Computed values

Nb5Si4 in P6_3/mcm, No. 193, Ge incorporated on the Si sublattice (8-fold site), 1 out of 16 | HSE06 hybrid DFT | average DOS within approximately ±0.4 eV of the Fermi level: 0.420 states/eV per atom
Hf2Nb2S7Te in Cm, As substituting for S (site 2 of 7), 1 in 14 | rVV10 | average DOS within approximately ±0.4 eV of the Fermi level: 0.459 states/eV per atom
Ta4BP in I422, No. 97 | HSE06 hybrid DFT | average DOS within approximately ±0.4 eV of the Fermi level: 0.337 states/eV per atom
TaCu2Zn3 in P4/mmm, neutral Zn-on-Ta antisite, 24-atom cell | TPSS | average DOS within approximately ±0.4 eV of the Fermi level: 0.352 states/eV per atom
Au4GeSb3 in Pm-3m, No. 221, neutral Ge-on-Au antisite (next to 6 Sb), calculated in a cell of 32 atoms | AM05 (remark: doubtful) | average DOS within approximately ±0.4 eV of the Fermi level: 0.475 states/eV per atom
Co2Cu5Al5 in P3m1, Pt substituting for Co (next to 6 Al and 6 Co), 16.7% Pt | WC | average DOS within approximately ±0.4 eV of the Fermi level: 0.516 states/eV per atom | spin polarization P close to the Fermi level: -23.62 % | total spin magnetic moment of the cell: 4.377 Bohr magnetons | maximum spin magnetic moment on a single atom: 0.990 Bohr magnetons
Cr2ZrBa3O9 in P-3m1, No. 164, neutral Ba-site vacancy (site 2 of 2), calculated in a cell of 30 atoms | r2SCAN meta-GGA | average DOS within approximately ±0.4 eV of the Fermi level: 0.354 states/eV per atom | spin polarization P close to the Fermi level: 99.35 % | total spin magnetic moment of the cell: 6 Bohr magnetons | maximum spin magnetic moment on a single atom: 1.995 Bohr magnetons
Fe2La2GeSi in P4mm, No. 99 | r2SCAN meta-GGA | average DOS within approximately ±0.4 eV of the Fermi level: 0.820 states/eV per atom
BaVO2H in P4/mmm, neutral O interstitial, 30-atom cell | r2SCAN+D3(BJ)-ATM | average DOS within approximately ±0.4 eV of the Fermi level: 0.253 states/eV per atom | spin polarization P close to the Fermi level: 99.96 % | total spin magnetic moment of the cell: 12 Bohr magnetons | maximum spin magnetic moment on a single atom: 1.572 Bohr magnetons
Sn6Se3S2 in C2/m, No. 12 | WC | average DOS within approximately ±0.4 eV of the Fermi level: 0.318 states/eV per atom
Ni3Pt2Fe2 in C2/m, No. 12 | HSE06 hybrid DFT (remark: doubtful: the run may have ended in a false, metastable or unconverged electronic or spin state) | average DOS within approximately ±0.4 eV of the Fermi level: 0.497 states/eV per atom | spin polarization P close to the Fermi level: -48.71 % | maximum spin magnetic moment on a single atom: 3.339 Bohr magnetons
Rh4Mo in C2/m, No. 12, W incorporated on the Mo sublattice, 1 out of 6 | HISS | average DOS within approximately ±0.4 eV of the Fermi level: 0.775 states/eV per atom
C15 Co2Nb in Fd-3m, No. 227, Bi incorporated on the Co sublattice, 1 out of 16 | r2SCAN meta-GGA | average DOS within approximately ±0.4 eV of the Fermi level: 1.347 states/eV per atom
Ti2TaRu4Al in P4/mmm, Pd substituting for Ru, 1 in 16 | DFT (PBEsol) | average DOS within approximately ±0.4 eV of the Fermi level: 0.348 states/eV per atom
Zn5Pd4Rh in P4/mmm, No. 123, Ga incorporated on the Zn sublattice (site 1 of 3), 1 out of 20 | DFT (PBEsol) | average DOS within approximately ±0.4 eV of the Fermi level: 0.291 states/eV per atom
InPdLa in P31m, No. 157 | HSE06 hybrid DFT | average DOS within approximately ±0.4 eV of the Fermi level: 0.575 states/eV per atom
GaAlAg2Mg2Ba2 in Pm, No. 6 | r2SCAN meta-GGA | average DOS within approximately ±0.4 eV of the Fermi level: 0.580 states/eV per atom | mixing energy relative to BaMgAgGa and BaMgAgAl in the R3m structure: -0.108 meV per atom
L12 Al3Ti in Pm-3m, No. 221 | r2SCAN meta-GGA | average DOS within approximately ±0.4 eV of the Fermi level: 0.515 states/eV per atom
Ag2MgAsS4 in I-4, No. 82 | DFT (PBEsol) | average DOS within approximately ±0.4 eV of the Fermi level: 0.307 states/eV per atom
GaTa5B2 in Fmmm, No. 69, neutral Ga-on-Ta antisite (14-fold site), calculated in a cell of 32 atoms | DFT (PBEsol) | average DOS within approximately ±0.4 eV of the Fermi level: 0.398 states/eV per atom
Cu2La2O5 in P4_2/m, No. 84, Zr incorporated on the La sublattice, 1 out of 8 | WC | average DOS within approximately ±0.4 eV of the Fermi level: 0.362 states/eV per atom
La8GeSe7 in I4/mmm, neutral Ge-on-Se antisite (site 1 of 3), 32-atom cell | SG4 | average DOS within approximately ±0.4 eV of the Fermi level: 0.509 states/eV per atom
skutterudite Fe4EuP12, Cr incorporated on the Fe sublattice, 1 out of 8 | r2SCAN meta-GGA | average DOS within approximately ±0.4 eV of the Fermi level: 0.409 states/eV per atom | spin polarization P close to the Fermi level: 44.16 % | total spin magnetic moment of the cell: 14.89 Bohr magnetons | maximum spin magnetic moment on a single atom: 6.332 Bohr magnetons
AlRh2Mg2 in P4/mbm, No. 127, neutral Mg-site vacancy, calculated in a cell of 40 atoms | SOGGA | average DOS within approximately ±0.4 eV of the Fermi level: 0.243 states/eV per atom
Ni5Ge3 in P63/mcm, Sb substituting for Ge, 1 in 12 | HISS | average DOS within approximately ±0.4 eV of the Fermi level: 0.221 states/eV per atom
MoTiW2S8 in P3m1, No. 156, Bi incorporated on the Mo sublattice, 1 out of 4 | HSE12s | average DOS within approximately ±0.4 eV of the Fermi level: 0.167 states/eV per atom
MoTaS2Te2 in Pm, No. 6 | HSE06 hybrid DFT | average DOS within approximately ±0.4 eV of the Fermi level: 0.407 states/eV per atom
Cu3Al4 in R-3m, Sn substituting for Al (next to 6 Al and 6 Cu), 6.25% Sn | optPBE-vdW | average DOS within approximately ±0.4 eV of the Fermi level: 0.316 states/eV per atom
PbFCl-type EuOCl in P4/nmm, No. 129, H incorporated on the O sublattice, 1 out of 8 | r2SCAN meta-GGA | average DOS within approximately ±0.4 eV of the Fermi level: 0.531 states/eV per atom | spin polarization P close to the Fermi level: 100 % | total spin magnetic moment of the cell: 49 Bohr magnetons | maximum spin magnetic moment on a single atom: 6.148 Bohr magnetons
Mg3Zn5S3O2SeTe2 in Pmm2 | DFT (PBEsol) | average DOS within approximately ±0.4 eV of the Fermi level: 0.082 states/eV per atom
Zr2S in P-3m1 | DFT (PBEsol) | average DOS within approximately ±0.4 eV of the Fermi level: 0.566 states/eV per atom | polycrystalline shear modulus in the Voigt-Reuss-Hill approximation: 47.26 GPa | E_Hill: 126.2 GPa | elastic stiffness constant C11: 195.7 GPa | elastic stiffness constant C12: 81.96 GPa | elastic stiffness constant C13: 92.95 GPa
NbSiSe in P4/nmm, No. 129, neutral Nb-site vacancy, calculated in a cell of 48 atoms | DFT-LDA | average DOS within approximately ±0.4 eV of the Fermi level: 0.401 states/eV per atom